{"compound": "Ga2SeTeS", "space_group": "#9", "method": "DD-r2SCANH", "calculated E_g [eV]": 2.06}
{"compound": "TiPdIrAu", "space_group": "#119", "method": "WC", "mean density of states in a window of roughly ±0.2 eV centred on E_F [states/eV per atom]": 0.474, "⟨v_F⟩ [10⁵ m/s]": 4.362}
{"compound": "Sr4TeSe3", "space_group": "#166", "method": "r2SCAN+D3(BJ)", "hole conductivity effective mass (directional harmonic mean) [m_e]": 0.566}
{"compound": "Ti2Co3NiAl6", "space_group": "#107", "system": "external pressure of 3 GPa", "method": "r²SCAN", "volume strain ε_V [%]": -1.808}
{"compound": "BaAu2GaGe", "space_group": "#119", "method": "MS-PBEl", "calculated E_g [eV]": 0.00}
{"compound": "tetragonal STO", "system": "shear strain of +3.6% between the [110] and [001] directions", "method": "N12", "energy relative to the unstrained structure [meV per atom]": 4.675, "shear stress σ_s [GPa]": 3.937}
{"compound": "Mg2Pd", "space_group": "I4/mmm", "method": "optB86b-vdW", "E_f [eV atom⁻¹]": -0.51}
{"compound": "Ag2Zn", "space_group": "#69", "method": "mTASK", "mean density of states in a window of roughly ±0.2 eV centred on E_F [states/eV per atom]": 0.238, "⟨v_F⟩ [10⁵ m/s]": 13.06}
{"compound": "VPdGe", "space_group": "#189", "method": "MACE-MPA-0 (machine-learned potential)", "remark": "not the ground state; doubtful: it relaxed to a cell whose proportions differ from the given one's by over 8%", "average volume per atom [Å³ per atom]": 14.9}
{"compound": "Mg3SnO", "space_group": "#221", "method": "r2SCAN0", "calculated E_g [eV]": 0.85}
{"compound": "Ag2CuIn", "space_group": "Imm2", "method": "PET-OMat-S (machine-learned potential)", "remark": "doubtful", "average volume per atom [Å³ per atom]": 17.4}
{"compound": "GdTeSe2O", "space_group": "#129", "system": "shear strain of +1.2% between the [100] and [001] directions", "method": "PBEsol", "magnetization M [Bohr magnetons per atom]": 1.40}
{"compound": "FeRhCu4", "space_group": "#38", "method": "PBEsol", "magnetization M [Bohr magnetons per atom]": 0.53}
{"compound": "V3Al", "space_group": "#223", "system": "uniaxially strained by +1.5% along [110]", "method": "optB86b-vdW", "average volume per atom [Å³ per atom]": 13.6}
{"compound": "YCuInAl4", "space_group": "#123", "method": "HSE06", "mean density of states in a window of roughly ±0.2 eV centred on E_F [states/eV per atom]": 0.268}
{"compound": "TeBiBr", "space_group": "#156", "method": "rev-vdW-DF2", "calculated E_g [eV]": 1.05, "experiment": "band gap 0.54 eV"}